the a fault with a vector of about [0.45 -0.41 0.5], which began as the Al-rich antiphase boundary on (2 1 0) with displacement vector 1/2[1 -1 1] in CsCl-type RuAl was studied in DFT (r2SCAN) (remark: not checked against measurements; it slid to another displacement vector as it relaxed), where its antiphase boundary energy at the chemical potential of elemental Al equals -0.300 J m⁻².
Within DFT (r2SCAN), the Ni-rich antiphase boundary on (1 1 1) with displacement vector 1/2[1 0 0] in fluorite NiSi2 (remark: not checked against measurements) is found to have an antiphase boundary energy at the chemical potential of elemental Si of 1.520 J m⁻².
Within DFT (r2SCAN), the planar fault with fault vector ≈ [0.7 -0.7 0.5] obtained by relaxing the 1/2[1 -1 1](1 1 0) APB in CsCl-type NiAl (remark: not checked against measurements; it slid to another displacement vector as it relaxed) is found to have a γ<sub>APB</sub> of 0.548 J m⁻².
Within DFT-PBEsol, the Sc-enriched APB on (2 1 0) with fault vector 1/2[1 -1 1] in CsCl-type ScAl (remark: not checked against measurements) is found to have an antiphase boundary energy at the chemical potential of elemental Al of 0.880 J m⁻².
Within DFT (r2SCAN), the antiphase boundary on (0 0 1) with displacement vector 1/2[1 0 0] in fluorite CoSi2 (remark: not checked against measurements) is found to have a γ<sub>APB</sub> of 0.661 J m⁻².